First-principles data

Na₆Al₂As₃P [#8] / DFT-HSE06 / calculated energy gap 1.78 eV
HfNbSi2C4 [P3m1] / PBEsol+DMFT / calculated energy gap 0.00 eV
Sr2MnSnO6 [I4/m], +2.4% biaxial strain in the (001) plane, other dimensions held / DFT-HSE06 / calculated energy gap 1.56 eV
cesium erbium sulfide (CsErS₂) [#166], under biaxial strain of -2.4% in the (0001) plane / DFT-HSE06 (remark: doubtful: the run may have ended in a false, metastable or unconverged electronic or spin state) / calculated energy gap 0.86 eV